Simulation summary

| crystal | case | theory | average tellurium–oxo bond length [Å] | mean number of solute–H···OH₂ hydrogen bonds to the outer waters | average hydrogen-bond number ⟨NHB⟩ (donor: outer waters, acceptor: solute) |
|---|---|---|---|---|---|
| [TeO3]²⁻ anion in water | trigonal-pyramidal geometry, singlet state | B3LYP-D4/C-PCM with 12 explicit outer waters | 1.904 | 0.0 | 8.5 |